Simulation summary

With hybrid DFT (HSE06), we obtain for Nb2Cr3Mo (R-3m, #166) a lowest q = 0 optical phonon frequency ν_opt (minus sign if imaginary) of 163.7 cm-1.
Calculations on Cd4Al (Immm, #71) with DFT-PBEsol yield a lowest q = 0 optical phonon frequency ν_opt (minus sign if imaginary) of 45.88 cm-1.
With DFT (r2SCAN), we obtain for BaSnZnSb2 (Cmc21, #36) (at 2 GPa) a lowest q = 0 optical phonon frequency ν_opt (minus sign if imaginary) of 46.62 cm-1.
Calculations on MnAlSn (Pnma) (+1.6% biaxial strain in the (001) plane) with DFT (r2SCAN) yield a lowest q = 0 optical phonon frequency ν_opt (minus sign if imaginary) of 94.68 cm-1.
Calculations on Ga2MoWO8F2 (P-4m2, #115) (+0.8% uniaxial strain along [100]) with hybrid DFT (HSE06) yield a lowest q = 0 optical phonon frequency ν_opt (minus sign if imaginary) of -28.27 cm-1.
Calculations on Eu2FeH6 (Fm-3m, #225) (-1% biaxial strain in the (001) plane) with DFT (r2SCAN) yield a lowest q = 0 optical phonon frequency ν_opt (minus sign if imaginary) of 104.7 cm-1.
With DFT-PBEsol, we obtain for RbLiCl2 (P4/nmm) (+2.4% uniaxial strain along [001]) a lowest q = 0 optical phonon frequency ν_opt (minus sign if imaginary) of 38.41 cm-1, a one-third of the trace of the high-frequency dielectric tensor of 2.593, a directionally averaged long-wavelength refractive index of 1.610 and a birefringence n∥ − n⊥ relative to the optic axis of -0.023.
Calculations on Pd4Ni (I4/mmm) (+2% uniaxial strain along [110], other dimensions held) with MEAM (force field) yield a lowest q = 0 optical phonon frequency ν_opt (minus sign if imaginary) of 76.36 cm-1.